DFT results

Na4SiCO6 in C2, monoclinic by PBE → m_e* 0.56 mₑ